Simulation summary

Ti₄CuZn intermetallic (P4/mmm, #123), (110)-oriented surface, 4.1-Å-thick slab
functional: r²SCAN
work function φ: 4.1 eV

CoPt2Ni, (100) film, about 9 Å thick ({110} on the underlying tetragonal axes), with Pd for the outermost Pt
functional: r²SCAN
work function φ: 4.7 eV

yttrium gold silicide (Y₂AuSi₂) (P4/mbm, #127), (100)-oriented surface, 10.2-Å-thick slab
functional: r²SCAN
work function φ: 3.0 eV

VTeSe₄ (C2/m, #12), isolated sheet, 3L
functional: LDA
work function φ: 5.6 eV

Ag₈Cu intermetallic (R3̄, #148), (0001)-oriented surface, 20.8-Å-thick slab
functional: LDA
work function φ: 4.9 eV

zirconium nitride (Zr₆N₅) (C2/m, #12), (110)-oriented surface, 9.3-Å-thick slab
functional: HSE06
work function φ: 3.3 eV

AgNiS2 (P63/mmc), (11-20) surface, 6.6 Å film
functional: PBEsol
work function φ: 5.2 eV

Ag₇Cu₂ intermetallic (C2/m, #12), (100)-oriented surface, 17.3-Å-thick slab
functional: r²SCAN+SOC
work function φ: 4.2 eV

Hf5Pd3 (P4/mmm), (110) surface, 4.6 Å film
functional: r²SCAN+SOC
work function φ: 3.9 eV

LaYZn₂In₂ intermetallic (P3̄m1, #164), (112̄0)-oriented surface, 9.3-Å-thick slab
functional: r²SCAN+rVV10+SOC
work function φ: 3.7 eV

VNiGa intermetallic (I4mm, #107), (110)-oriented surface, 11.3-Å-thick slab
functional: HSE06
work function φ: 4.4 eV

Mg₄PdBi intermetallic (C2/c, #15), (001)-oriented surface, 5.3-Å-thick slab
functional: HSE06
remark: doubtful
work function φ: 3.9 eV

titanium iridium phosphide (TiIrP) (P6̄2m, #189), (101̄0)-oriented surface, 10.7-Å-thick slab
functional: PBEsol
work function φ: 4.1 eV

Tm, slab model of the (001) surface, ≈8 Å thick, Tm → Y substitution at the outermost Tm sites
functional: r²SCAN
remark: doubtful
work function φ: 3.1 eV

manganese rhodium telluride (MnRhTe) (F4̄3m, #216), (110)-oriented surface, 10.7-Å-thick slab
functional: r²SCAN
work function φ: 4.5 eV

CaMg₅Sn₆ intermetallic, slab model of the (010) surface, ~14 Å thick ({110} of the parent tetragonal lattice), outermost Mg replaced by Zn
functional: PBEsol
work function φ: 4.2 eV

Ti6AuAs2 (P-62m), (10-10) surface, 6.1 Å film
functional: r²SCAN
work function φ: 4.0 eV

ScNi2B2C (I4/mmm), (100) surface, 5.0 Å film
functional: vdW-DF3-opt2
work function φ: 4.5 eV

BaRhTeO₆, slab model of the (112̄0) surface, around 8 Å in thickness, indices relative to the ordered structure's axes
functional: HSE06
work function φ: 5.5 eV

sodium gold cobalt oxide (Na₂AuCoO₄) (Amm2, #38), (010)-oriented surface, 5.4-Å-thick slab
functional: PBEsol
remark: not the ground state
work function φ: 3.9 eV

niobium vanadium carbide (Nb₄V₂C₃), slab model of the (101̄0) surface, film thickness ca. 9 Å, Miller–Bravais indices {11-20} in the hexagonal parent, W substitution at the outermost Nb positions
functional: HISS
remark: doubtful
work function φ: 3.7 eV

titanium chromium aluminum carbide (Ti₄CrAlC₂) (P6̄m2, #187), (112̄0)-oriented surface, 4.5-Å-thick slab
functional: PBEsol
work function φ: 3.6 eV

tantalum vanadium carbide (Ta₂VC₂) (R3̄m, #166), (112̄0)-oriented surface, 4.6-Å-thick slab
functional: r²SCAN
work function φ: 3.7 eV

ordered In₀.₆Ga₀.₄As₀.₆Sb₀.₄ (010) (Imm2, #44), 6.5-Å-thick slab
functional: r²SCAN
remark: doubtful
work function φ: 4.5 eV

Mo₂Cr intermetallic (P3̄m1, #164), (0001)-oriented surface, 7.9-Å-thick slab
functional: SOGGA
work function φ: 4.0 eV

AgCu₃ intermetallic (P4/nmm, #129), (100)-oriented surface, 8.2-Å-thick slab
functional: PBEsol
work function φ: 4.5 eV

Sr3In4Ga2 (C2/m), (010) surface, 7.3 Å film
functional: optB88-vdW
work function φ: 3.7 eV

Pt₄Au intermetallic (I4/m, #87), (100)-oriented surface, 9.4-Å-thick slab
functional: r²SCAN
work function φ: 5.4 eV

iridium palladium silicide (IrPdSi₂) (P2₁/m, #11), (010)-oriented surface, 3.5-Å-thick slab
functional: LDA
work function φ: 4.9 eV

indium telluride (In₃Te₂), slab model of the (112̄0) surface, ≈9 Å thick, In → Ga substitution at the outermost In sites
functional: PBEsol
work function φ: 4.4 eV

platinum palladium arsenide (PtPd₈As₂) (C2/m, #12), (110)-oriented surface, 7.7-Å-thick slab
functional: PBEsol
work function φ: 4.7 eV

Y₂CuGa intermetallic (Fm3̄m, #225), (110)-oriented surface, 12.3-Å-thick slab
functional: mBEEF
work function φ: 3.6 eV